Calculated properties

crystal; space group; theory; direct absorption onset at α = 1 μm⁻¹ [eV]; calculated E_onset − Eg [eV]; direct absorption onset at α = 10 μm⁻¹ [eV]; α at 589 nm (direct transitions only) [per μm]; theoretical maximum power conversion efficiency of a 0.5 μm thick solar cell from direct absorption [%]
orthorhombic MnSO4; Pnma, no. 62; r2SCAN+U shifted to the HSE06 gap; 6.26; 0.46; 7.00; 0.00; 0.0
tetragonal Fr2NpO4; I4/mmm, no. 139; r2SCAN shifted to the HSE06 gap; 3.98; 0.67; 4.05; 0.00; 0.1
orthorhombic Rb5SbO4Cl2; Amm2, no. 38; r2SCAN+rVV10 shifted to the HSE06 gap; 4.96; 0.38; 5.39; 0.00; 0.0
monoclinic SrMgBr4; P2/m, no. 10; r2SCAN+rVV10 shifted to the HSE06 gap; 5.08; 0.22; 6.21; 0.00; 0.0
triclinic C18H16Cl2N2O2; P-1, no. 2; r2SCAN+rVV10 shifted to the HSE06 gap; 4.97; 0.11; 5.03; 0.00; 0.0
trigonal BaPa2S6; P-31m, no. 162; r2SCAN+rVV10 shifted to the HSE06 gap; 2.97; 0.07; 3.17; 0.00; 4.9
orthorhombic Mg30MnFeO32; Pmmm, no. 47; r2SCAN+U shifted to the HSE06 gap; 5.69; 1.86; 6.39; 0.00; 0.0
monoclinic C4H7CdIN2OS2; P21/c, no. 14; r2SCAN+rVV10 shifted to the HSE06 gap; 4.60; 0.25; 4.78; 0.00; 0.0